Simulation summary

Hf6GaSb2 (space group P-62m, #189) | optB86b-vdW | density of states within about 0.2 eV of the Fermi level: 0.329 states/eV per atom
VPd5(0 1 0) slab (space group Cmmm, #65), film thickness 22.8 Å | r2SCAN+rVV10 | density of states within about 0.2 eV of the Fermi level: 0.963 states/eV per atom | spin polarisation near the Fermi level: 42.61 % | largest spin moment on one atom: 1.590 μB
Y3Pt2AuZn3(10-10) slab (space group P-62m, #189), film thickness 6.3 Å | r2SCAN meta-GGA | density of states within about 0.2 eV of the Fermi level: 0.619 states/eV per atom
CoNiCu4 (space group P3m1, #156) | r2SCAN meta-GGA | density of states within about 0.2 eV of the Fermi level: 0.583 states/eV per atom | spin polarisation near the Fermi level: -51.49 % | largest spin moment on one atom: 1.922 μB
MgRhZn, thin (001)-oriented layer, slab thickness of about 14 Å, surface indexed in the ordered cell | WC | density of states within about 0.2 eV of the Fermi level: 0.476 states/eV per atom
Zr4C2TeSe(11-20) slab (space group P-6m2, #187), film thickness 6.9 Å | r2SCAN meta-GGA | density of states within about 0.2 eV of the Fermi level: 0.541 states/eV per atom
ThPt2B2C (space group I4/mmm), (100) surface, 3.8 Å film | r2SCAN+SOC | density of states within about 0.2 eV of the Fermi level: 0.435 states/eV per atom
CaRuCuSi2(1 0 0) slab (space group I-4m2, #119), film thickness 8.0 Å | HSE06 hybrid DFT | density of states within about 0.2 eV of the Fermi level: 0.411 states/eV per atom
fluorite PaO2(1 1 0) slab, film thickness 9.5 Å | MS-PBEl | density of states within about 0.2 eV of the Fermi level: 1.330 states/eV per atom
La2Al2Se (space group R-3m) | HSE06 hybrid DFT | density of states within about 0.2 eV of the Fermi level: 0.342 states/eV per atom
Pd4Ge(1 0 0) slab (space group Cmmm, #65), film thickness 6.0 Å | GGA-PBEsol (remark: doubtful) | density of states within about 0.2 eV of the Fermi level: 0.554 states/eV per atom
HfAu5(1 0 0) slab (space group C2/m, #12), film thickness 13.2 Å | HSE06 hybrid DFT | density of states within about 0.2 eV of the Fermi level: 0.364 states/eV per atom
Pd5Te(0 1 0) slab (space group Cmmm, #65), film thickness 11.5 Å | r2SCAN+SOC | density of states within about 0.2 eV of the Fermi level: 0.617 states/eV per atom
CsK2Au2(1 0 0) slab (space group Cmc2_1, #36), film thickness 5.1 Å | HSE12s | density of states within about 0.2 eV of the Fermi level: 0.610 states/eV per atom
Ta2NiGe (space group P2_1/m, #11) | OFR2 | density of states within about 0.2 eV of the Fermi level: 0.754 states/eV per atom
YInGaN3, thin (100)-oriented layer, ~11 Å thick, indexed on the ordered crystal's axes, outermost N replaced by As | AM05 | density of states within about 0.2 eV of the Fermi level: 0.095 states/eV per atom